{"formula": "C on N's site with added H near the interface of Si3N4 on the polar faces of GaN", "case": "interface 1 (Si3N4 on Ga-polar GaN(0001)), 3.9 Å into the GaN", "xc": "r2SCAN", "remark": "one site in one model; shallow levels aren't counted", "stable charge across the gap of GaN [e]": 0.00}
{"formula": "Al/Ta co-substituted HfO2 (monoclinic, P21/c) with cation fractions of 6.25% and 6.25%, respectively", "case": "coherent with the (001) plane of the polar phase at -2% biaxial strain, in its own most stable orientation, one SQS supercell (Hf28Al2Ta2O64)", "xc": "HSE06 on r²SCAN+rVV10 geometries", "remark": "not checked against measurements", "energy relative to the polar Pca21 film [meV per formula unit]": -60.1}
{"formula": "non-crystalline In–Ga–Zn oxide with [In]:[Ga]:[Zn] = 1:4:1", "case": "O atom (neighbours Ga at 1.89 Å (which has 4 O), Ga at 1.94 Å (4 O), Ga at 2.00 Å (6 O), Zn at 2.26 Å (5 O)), sample 8, generated by quenching, no defect introduced, smeared by 1 eV, energy axis anchored to the peak position measured for ZnO", "xc": "LAK with a full core hole on r²SCAN geometries", "remark": "not checked against measurements; a learned potential made the glass", "peak cross-section of the O K-edge absorption (1st of 2 peaks) [Mb]": 1.22, "peak cross-section of the O K-edge absorption (2nd of 2 peaks) [Mb]": 0.91}
{"formula": "extra Ag atom in porous organosilicate glass (SiCOH) with two methyl groups to three Si", "case": "charge: 0, configurational average over supercells", "xc": "r²SCAN+rVV10 on r²SCAN geometries", "remark": "not checked against measurements; the glass is a bond-switching model", "barrier to migrate 10 Å from its lowest site [eV]": 0.18}